DFT results

With rMS-RPBEl, we obtain for Mg15AuC24 (No. 8) a maximum spin magnetic moment on a single atom of 0.152 Bohr magnetons.
Calculations on VFe5S8 (No. 6) with r²SCAN yield a density of states within about 0.4 eV of the Fermi energy of 0.657 states/eV per atom.
Calculations on Nb incorporated on the vanadium sublattice (Nb_V) (next to 4 Al and 8 V) in V5Al3 (No. 12) (1 in every 20 substituted) with r²SCAN+SOC (remark: doubtful: it includes the strain energy of another functional's geometry) yield an energy of substitution of 0.14 eV.
Calculations on the neutral Li interstitial (Li_i) in Pt3SeS3Te2 (No. 156) (36-atom supercell) with WC yield a density of states within about 0.4 eV of the Fermi energy of 0.330 states/eV per atom.